Simulation summary

At the RPBE//r²SCAN+rVV10 level, the etch step *AlBr + *Br → AlBr2(g) (the Al is an adatom, and takes Br from the terrace) on RuAl(110) at a terrace Br density of 4.0 per nm² (1.00 nm² surface cell) (remark: not checked against measurements; its electronic state is in doubt; r2SCAN+rVV10's magnetism here may be an artefact) shows a reaction energy (to the adsorbed product in its lowest form found) of 0.22 eV. At the transition-state theory on rev-vdW-DF2//r²SCAN+rVV10 level, bis(ethylcyclopentadienyl)ruthenium adsorbed on a full inhibitor layer of tris(dimethylamino)(methyl)silane (bound by SiMe(NMe2)3 + H* → SiC5H15N2* + C2H7N; 1.4 per nm²) on amorphous SiO2 surface with an OH density of 4.1 nm⁻² (1.45 nm² supercell) (remark: not checked against measurements; one patch of a glass that a learned potential made; the slab has a lower form; with estimated vibrations) shows a Arrhenius activation energy of molecular desorption (250 °C) of 0.70 eV, a log10 of the rate constant of molecular desorption in s⁻¹ (150 °C) of 9.9, a log10 of the rate constant of molecular desorption in s⁻¹ (250 °C) of 11.5 and a log10 of the rate constant of molecular desorption in s⁻¹ (350 °C) of 12.6. At the r²SCAN on HSE06 geometries level, the point defect Fe_Si in Si2N2O (disilicon dinitride oxide) (space group Cmc21, no. 36) (charge 0, spin 2, about C1 symmetry, nucleus: Si with 1 O at 1.62 Å and 3 N at 1.71 to 1.73 Å, 2.98 Å from the atom with the most spin) shows a net spin on the atom (in its Voronoi cell) of 0.013 electrons. According to scalar-relativistic r²SCAN, an isolated neutral Ir–Tl atom pair (lowest state identified, spin-unrestricted SCF) has a net number of unpaired spins (1.1 Å apart) of 0.00, a net number of unpaired spins (1.2 Å apart) of 0.00, a net number of unpaired spins (1.3 Å apart) of 0.00, a net number of unpaired spins (1.4 Å apart) of 0.00, a net number of unpaired spins (1.5 Å apart) of 0.00 and a net number of unpaired spins (1.6 Å apart) of 0.00. According to r²SCAN, a Ga atom (bonded to 3 O; to 4 O without the defect; 1.73 Å from the defect) at an O vacancy (charge 0; the missing O was bonded to 2 Ga and 1 Zn; nearest metals Zn at 1.3 Å, Ga at 1.6 Å, Ga at 1.7 Å, Ga at 3.5 Å and In at 3.8 Å) in a-InGaZnO4 at a low density of 4.75 g/cm³ (remark: not checked against measurements; a learned potential made the glass; with the core hole its sign may differ) has an initial-state Ga 1s binding-energy shift (relative to its element's mean in the defect-free film) of 0.37 eV and an initial-state Ga 1s binding-energy shift (relative to the same atom without the defect) of 0.63 eV. At the r²SCAN-D4//ωB97X-D3(BJ) level, the gas-phase DI channel e⁻ + CH2FBr → 2e⁻ + CH2Br⁺ + F shows a thermochemical threshold energy at 0 K of 13.32 eV. According to r²SCAN+rVV10, the reaction B(C2H5)3(g) → B(C2H5)2* + C2H5* (dissociative adsorption; B(C2H5)2 goes to the N atom and C2H5 to the Ga atom) at two top atoms that surface each other across a trough (bare Ga and bare N) on clean (10-10)-oriented GaN surface (1.32 nm² surface cell) has a Bader charge of the reacting Ga atom at the transition state of 1.63 e, a Bader charge of the reacting N atom at the transition state of -1.77 e, a Bader charge of the reacting B atom at the transition state of 1.98 e and a Bader charge of the reacting C atom at the transition state of -0.55 e. According to ωB97X-D3(BJ), gaseous TaF3(OH)⁻ (singlet, anion of: trifluoro(hydroxo)tantalum) has a zero-point energy of 0.499 eV, a lowest harmonic wavenumber of 88 cm-1 and a highest harmonic wavenumber of 3944 cm-1.